According to HLE17, Pd substituting for Ge in Bi4Ge3O12 in I-43d (1 in 6) has a M_tot per cell of 2.014 μ_B and a maximum local spin moment of 0.689 μ_B.
According to LDA, a cesium dopant on a barium site (7-fold site) in Ba₃VO₆ in Cmc2₁ (8.33% Cs substitution) (remark: doubtful: the cells may differ in a second way, such as a distortion that only some of them made, so their differences needn't come from the stated change) has a M_tot per cell of 0.186 μ_B.
At the GAM level, a neutral zinc vacancy in ordered Mg₀.₅Zn₀.₅S in P4̄m2 ((001)-oriented, in-plane biaxial strain of +1.5%, supercell size 32 atoms) shows a M_tot per cell of 2 μ_B and a maximum local spin moment of 0.251 μ_B.
According to PBEsol, a chromium dopant on a gallium site in chalcopyrite CuGaTe₂ (1 out of 10) has a M_tot per cell of 3 μ_B and a maximum local spin moment of 3.275 μ_B.
At the r2SCAN+rVV10 level, a neutral Li vacancy in RbLiWO4 in I-4 (28-atom cell) shows a M_tot per cell of 1 μ_B and a maximum local spin moment of 0.119 μ_B.
At the LDA level, a sulfur dopant on an arsenic site (site 1 of 2) in Ga₃NPAs in P3m1 (1 out of 8) (remark: doubtful) shows a M_tot per cell of 0.000 μ_B and a maximum local spin moment of 0.000 μ_B.
According to HSE12s, a neutral thallium antisite on the cesium site in Cs₂TlMnCl₆ in Fm3̄m (40-atom simulation cell) has a M_tot per cell of 16 μ_B and a maximum local spin moment of 4.413 μ_B.
At the r²SCAN level, a neutral palladium vacancy (site 3 of 4) in MnPd₉Ga₂ in P4/mmm (48-atom simulation cell) (remark: not the ground state; doubtful) shows a M_tot per cell of 18.02 μ_B.
At the LDA level, an indium dopant on a silicon site in HfSiO₄ in I4₁/amd (1 out of 8) (remark: doubtful) shows a M_tot per cell of 0.000 μ_B and a maximum local spin moment of 0.000 μ_B.
At the PBEsol level, a neutral francium vacancy (next to 6 Br) in ordered FrCl₀.₂₅Br₀.₇₅ in Pm3̄m (32-atom simulation cell) shows a M_tot per cell of 0.992 μ_B and a maximum local spin moment of 0.122 μ_B.
According to PBEsol, an iron dopant on a silicon site in HP-clinoenstatite MgSiO₃ (8.33% Fe substitution) (remark: doubtful: the cell isn't fully relaxed) has a M_tot per cell of 4 μ_B and a maximum local spin moment of 2.803 μ_B.
At the PBEsol level, an indium dopant on a silicon site in beta-Si₃N₄ (1 out of 12) (remark: doubtful: the moment doesn't fit the electron count, so bands are partly filled on this k-mesh) shows a M_tot per cell of 0.665 μ_B and a maximum local spin moment of 0.128 μ_B.